Simulation summary

According to r²SCAN, the LiVO$_{2}$ (11-20) surface (R-3m) (film thickness 4.1 Å) (remark: doubtful: it includes the strain energy of another functional's geometry) has a surface energy of 1.53 J/m².